Simulation summary

## Ca2Ir4Ga3Ge in P-4m2
r2SCAN results
elastic constant (C11): 179 GPa
elastic constant (C12): 93.6 GPa
elastic constant (C13): 122 GPa
elastic constant (C33): 180 GPa
elastic constant (C44): 31.6 GPa
elastic constant (C66): 36.7 GPa